First-principles data

With rev-vdW-DF2, we obtain for CH4 adsorbed on Rh(100) (remark: this method missed its lab check on binding energies) a harmonic Gibbs free energy of adsorption at 10 Pa and 200 °C of 0.63 eV, a harmonic Gibbs free energy of adsorption at 10 Pa and 300 °C of 0.78 eV and a harmonic Gibbs free energy of adsorption at 10 Pa and 400 °C of 0.93 eV.
With rev-vdW-DF2, we obtain for atomic chlorine adsorbed on Al-terminated NiAl(100) (remark: this method missed its lab check on binding energies) a harmonic Gibbs free energy of adsorption at 10 Pa and 200 °C of -3.33 eV, a harmonic Gibbs free energy of adsorption at 10 Pa and 300 °C of -3.13 eV and a harmonic Gibbs free energy of adsorption at 10 Pa and 400 °C of -2.92 eV.
Calculations on CH3N(CH3)CH2C(CH3)O adsorbed on Al/Cu-terminated η2-CuAl(001) (axes b < c < a) with rev-vdW-DF2 (remark: this method missed its lab check on binding energies) yield a harmonic Gibbs free energy of adsorption at 10 Pa and 200 °C of -1.18 eV, a harmonic Gibbs free energy of adsorption at 10 Pa and 300 °C of -0.85 eV and a harmonic Gibbs free energy of adsorption at 10 Pa and 400 °C of -0.52 eV.
With optB88-vdW//rev-vdW-DF2, we obtain for AlClF2(ads) on Ni2Al3(10-11) with Al termination (remark: the same calculation in rev-vdW-DF2 missed its lab check on binding energies) a harmonic Gibbs free energy of adsorption at 10 Pa and 200 °C of -1.38 eV, a harmonic Gibbs free energy of adsorption at 10 Pa and 300 °C of -1.12 eV and a harmonic Gibbs free energy of adsorption at 10 Pa and 400 °C of -0.86 eV.